TiCu2Te3 (space group C2/m), wavelength: 633, thickness: 10 | PBEsol | R(633 nm) 45 % | Q_LSP (−ε′/ε″) at 633 nm 0.00 | L* 73 | CIELAB a* -2 | b* value 2 | C*ab 3
Sb3Te2 (space group P-3m1), wavelength: 633, thickness: 10 | r2SCAN | R(633 nm) 75 % | Q_LSP (−ε′/ε″) at 633 nm 0.52 | L* 90 | CIELAB a* 0.00 | b* value -2 | C*ab 2
AuPdO2 (space group C2/m), wavelength: 633, thickness: 10 | r2SCAN | R(633 nm) 34 % | Q_LSP (−ε′/ε″) at 633 nm 0.00 | L* 63 | CIELAB a* 2 | b* value -1 | C*ab 3
HfTe5 (space group Cmcm), wavelength: 633, thickness: 10 | r2SCAN | R(633 nm) 47 % | Q_LSP (−ε′/ε″) at 633 nm 0.03 | L* 70 | CIELAB a* 4 | b* value 11 | C*ab 11